Calculated properties

Ag3Ca4Sn (space group R-3m, no. 166) was studied in r2SCAN meta-GGA, where its Sn-site Vzz equals 0.83 ×10²¹ V/m² and its asymmetry parameter of the electric field gradient at Sn equals 0.00.

CeInPd (space group P-62m, no. 189) was studied in r2SCAN meta-GGA, where its In-site Vzz equals -4.21 ×10²¹ V/m², its asymmetry parameter of the electric field gradient at In equals 0.37, its absolute value of eQV_zz/h at the indium nucleus equals 78.6 MHz and its frequency of the uppermost In NQR line equals 13.0 MHz.

MgGa2HfO6 (space group R3) was studied in r2SCAN meta-GGA, where its Mg-site Vzz equals 0.61 ×10²¹ V/m², its asymmetry parameter of the electric field gradient at Mg equals 0.00, its absolute value of eQV_zz/h at the magnesium nucleus equals 2.92 MHz, its frequency of the uppermost Mg NQR line equals 0.876 MHz, its Hf-site Vzz equals 18.4 ×10²¹ V/m² and its asymmetry parameter of the electric field gradient at Hf equals 0.00.

Within r2SCAN meta-GGA, Ba2GeS3F2 (space group Pnma) is found to have a Ba-site Vzz of 1.53 ×10²¹ V/m², an asymmetry parameter of the electric field gradient at Ba of 0.86, an absolute value of eQV_zz/h at the barium nucleus of 8.72 MHz, a frequency of the uppermost Ba NQR line of 4.87 MHz, a Ge-site Vzz of -10.0 ×10²¹ V/m² and an asymmetry parameter of the electric field gradient at Ge of 0.27.